NaSrAs (F-43m) by SOGGA (remark: doubtful) → hole mass (harmonic mean over directions) 1.094 m_e
LaAg2O4 (I4_1/a, #88), neutral helium interstitial, 28-site supercell, all Δμ = 0 relative to the elemental phases by r2SCAN+D3(BJ) → defect formation energy 2.10 eV
lithium titanium pyrophosphate (P2_1, #4), arsenic-for-phosphorus substitution (site 2 of 2), 1/8 substitution by r2SCAN → substitution energy 3.52 eV
La4ZnCd2HgSi4 (C2, #5) by PET-MAD-S 1.6 (machine-learned potential) → volume 24.4 Å³/atom
MoAl5 (P6322), Nb substituting for Al (site 2 of 3), 1 in 40 by N12 (remark: doubtful: it includes the strain energy of another functional's geometry) → substitution energy 0.67 eV
zeta-Cu10Sn3 (P6_3/m, #176), lithium-for-copper substitution (site 1 of 4), 1/20 substitution by r2SCAN+rVV10 → substitution energy -0.73 eV
Au3Ag3Al2(10-10) (P-62m, #189), 6.3-Å-thick slab by HSE06 (remark: doubtful) → work function 4.49 eV
MoCoGe4(010) (Pmc2_1, #26), 16.1-Å-thick slab by r2SCAN (remark: doubtful: the cells may differ in a second way, such as a distortion that only some of them made, so their differences needn't come from the stated change) → surface energy 1.92 J/m2
CoNi2(110) (C2/c, #15), 10.6-Å-thick slab by r2SCAN → density of states within about 0.2 eV of the Fermi level 0.974 states/eV per atom, spin polarisation near the Fermi level -71.48 %, largest spin moment on one atom 2.048 μB
ordered Ga0.375Al0.625As (Pm, #6), neutral arsenic vacancy (site 3 of 8), 32-atom supercell by rSCAN → net spin moment of the cell 0.939 μB, largest spin moment on one atom 0.082 μB
CaPt4Ge2 (P4_2/mnm, #136) by r2SCAN+SOC (remark: doubtful: it includes the strain energy of another functional's geometry) → energy of formation -0.69 eV/atom
Hf2ZrN2(11-20) (R3m, #160), 6.4-Å-thick slab by PBEsol → density of states within about 0.2 eV of the Fermi level 0.805 states/eV per atom